clean (110) surface of tungsten, tetrakis(dimethylamido)zirconium adsorbed on a full inhibitor layer of acetic acid (bound by AcOH → C2H3O2* + ½ H2; 7.4 per nm²), less one molecule per cell,, 1.48 nm² cell | r2SCAN+rVV10 | shortest H(molecule)–H(inhibitor) distance 2.22 angstrom | height of the precursor Zr atom above the topmost heavy atom of the undisturbed layer 4.0 angstrom | q_Bader of the adsorbed molecule 0.01 e
clean (0001) surface of cobalt, bis(ethylcyclopentadienyl)ruthenium adsorbed on a full inhibitor layer of (dimethylamino)trimethylsilane (bound by SiMe3(NMe2) → SiC5H14N* + ½ H2; 2.0 per nm²), 1.47 nm² cell | r2SCAN+rVV10 | shortest H(molecule)–H(inhibitor) distance 2.22 angstrom | height of the precursor Ru atom above the topmost heavy atom of the undisturbed layer 1.0 angstrom | q_Bader of the adsorbed molecule 0.00 e
clean (0001) surface of ruthenium, tetrakis(dimethylamido)hafnium adsorbed on a full inhibitor layer of methanesulfonic acid (bound by MeSO3H → CH3SO3* + ½ H2; 5.7 per nm²), 1.57 nm² cell | r2SCAN+rVV10 | shortest H(molecule)–H(inhibitor) distance 2.20 angstrom | height of the precursor Hf atom above the topmost heavy atom of the undisturbed layer 3.8 angstrom | q_Bader of the adsorbed molecule 0.01 e
bare TiN(100), bis(tert-butylimido)bis(dimethylamido)molybdenum adsorbed on a full inhibitor layer of aniline (bound by aniline → C6H6N* + ½ H2; 4.5 per nm²), less one molecule per cell,, 1.78 nm² cell | r2SCAN+rVV10 | shortest H(molecule)–H(inhibitor) distance 2.08 angstrom | height of the precursor Mo atom above the topmost heavy atom of the undisturbed layer 3.5 angstrom | q_Bader of the adsorbed molecule -0.02 e
clean (110) surface of copper, tetrakis(dimethylamido)hafnium adsorbed on a full inhibitor layer of butanethiol (bound by BuSH → C4H9S* + ½ H2; 5.6 per nm²), 1.08 nm² cell | r2SCAN+rVV10 | shortest H(molecule)–H(inhibitor) distance 2.21 angstrom | height of the precursor Hf atom above the topmost heavy atom of the undisturbed layer 3.8 angstrom | q_Bader of the adsorbed molecule 0.01 e
amorphous SiO2 with 4.1 OH per 100 Å² of surface, bis(ethylcyclopentadienyl)ruthenium adsorbed on a full inhibitor layer of 2,2,6,6-tetramethyl-3,5-heptanedione (enol) (bound by Hthd + OH* → C11H19O2* + H2O; 1.4 per nm²), 1.45 nm² cell | r2SCAN+rVV10 (remark: one patch of a glass that a learned potential made; the reference layer relaxed to a lower form; the slab has a lower form) | shortest H(molecule)–H(inhibitor) distance 2.05 angstrom | height of the precursor Ru atom above the topmost heavy atom of the undisturbed layer -0.6 angstrom | q_Bader of the adsorbed molecule 0.01 e